Within HSE03, Sc<sub>3</sub>AgZn<sub>8</sub> (P3m1) is found to have a theoretical VBM–CBM gap of 0.0 eV.
The (0001) surface of Ni3Ge2 (R-3m) (6.1 Å film) was studied in r2SCAN, where its theoretical VBM–CBM gap equals 0.0 eV.
Within sX-LDA, tristrontium aluminate (I4/mmm) is found to have a theoretical VBM–CBM gap of 3.4 eV. When Sr3Al2O6 (Pa-3) is measured, the band gap is 6.3 eV.
Within HSE06, a NiCuAl<sub>2</sub>(11-20) slab (R3m) (8.2 Å film) is found to have a theoretical VBM–CBM gap of 0.0 eV.
Within r2SCAN, a NaBeSb(11-20) slab (P6<sub>3</sub>/mmc) (6.2 Å film) is found to have a theoretical VBM–CBM gap of 1.1 eV.
A slab model of the (311) surface of nickel disilicide (about 15 Å thick, with Sn for the outermost Si) was studied in HSE06, where its theoretical VBM–CBM gap equals 0.0 eV.
Ca<sub>3</sub>RhCu (P2<sub>1</sub>/m) was studied in MS-PBEl, where its theoretical VBM–CBM gap equals 0.0 eV.
Within sX-LDA, yttrium tantalate (I4<sub>1</sub>md) is found to have a theoretical VBM–CBM gap of 4.5 eV. Measurements on YTaO4 (phase not stated) find an optical gap of 5.0 eV (luminescence excitation spectrum).
a TiTaO<sub>4</sub>(010) slab (P2<sub>1</sub>/c) (9.4 Å film) was studied in HSE06, where its theoretical VBM–CBM gap equals 1.7 eV.
a Mg<sub>4</sub>PdBi(001) slab (C2/c) (7.9 Å film) was studied in HSE06, where its theoretical VBM–CBM gap equals 0.0 eV.
Within HSE06, the (010) surface of Pb3SeTe2 (C2/c) (13.4 Å film) is found to have a theoretical VBM–CBM gap of 1.4 eV.
Within r2SCAN+rVV10, the (111) surface of Fr2WBr6 (Fm-3m) (6.2 Å film) is found to have a theoretical VBM–CBM gap of 0.0 eV.
Within HSE06, the (100) surface of In4GeS3 (Pmmn) (11.1 Å film) is found to have a theoretical VBM–CBM gap of 0.0 eV.
a red lead(100) slab (Pbam) (17.0 Å film) was studied in r2SCAN, where its theoretical VBM–CBM gap equals 1.5 eV. Experimentally, bulk Pb3O4 (red lead, P42/mbc) has a band gap of 2.14 eV.
Ca<sub>2</sub>Au<sub>6</sub>Sb (P-3m1) was studied in HSE06, where its theoretical VBM–CBM gap equals 0.0 eV.
Within PBEsol, a Rh<sub>2</sub>AgZn<sub>3</sub>(010) slab (Cmmm) (12.7 Å film) is found to have a theoretical VBM–CBM gap of 0.0 eV.
a Na<sub>2</sub>LiCoH<sub>6</sub>(110) slab (Fm-3m) (7.4 Å film) was studied in HSE06, where its theoretical VBM–CBM gap equals 4.0 eV.
Within AK13, In<sub>2</sub>GeS<sub>5</sub> (P1) is found to have a theoretical VBM–CBM gap of 2.7 eV.
A 2D sheet of NbMo<sub>2</sub>Se<sub>4</sub>Te<sub>2</sub> (Cm) (1 layer) was studied in r2SCAN+D3(BJ), where its theoretical VBM–CBM gap equals 0.0 eV.
Within HSEsol, a slab model of the (110) surface of FrTlCl<sub>3</sub> (about 8 Å thick, with I for the outermost Cl) is found to have a theoretical VBM–CBM gap of 1.2 eV.
Within HSE06, Ti3TaMo8 (Immm) is found to have a theoretical VBM–CBM gap of 0.0 eV.
The (11-20) surface of NaRhS2 (P-3m1) (5.4 Å film) was studied in mTASK, where its theoretical VBM–CBM gap equals 0.0 eV.
WRh<sub>2</sub> (Fmmm) was studied in r2SCAN+SOC, where its theoretical VBM–CBM gap equals 0.0 eV.
Within PBEsol, Nb4VC5 (C2/m) is found to have a theoretical VBM–CBM gap of 0.0 eV.
Within PBEsol, ZrIrP (P-62m) is found to have a theoretical VBM–CBM gap of 0.0 eV.
Within TM, IrAlO<sub>4</sub> (I4<sub>1</sub>md) is found to have a theoretical VBM–CBM gap of 0.0 eV.
Within PBEsol, the (11-20) surface of HfZr2NbN4 (R-3m) (6.4 Å film) is found to have a theoretical VBM–CBM gap of 0.0 eV.
Within HSE06, V3GaC (Cmcm) is found to have a theoretical VBM–CBM gap of 0.0 eV.
Within r2SCAN+SOC, a Mg<sub>3</sub>RhAl<sub>3</sub>Si<sub>2</sub>(10-10) slab (P-62m) (11.6 Å film) is found to have a theoretical VBM–CBM gap of 0.0 eV.
The (0001) surface of Ir2Rh (P-3m1) (13.2 Å film) was studied in HISS, where its theoretical VBM–CBM gap equals 0.0 eV.
Within HSE12s, an Y<sub>6</sub>RuSb<sub>2</sub>(10-10) slab (P-62m) (7.0 Å film) is found to have a theoretical VBM–CBM gap of 0.0 eV.
Within HSE06, a slab model of the (100) surface of Ba<sub>2</sub>MgAsSb (about 10 Å thick (on the ordered crystal's own axes), with Ca for the outermost Ba) is found to have a theoretical VBM–CBM gap of 1.4 eV.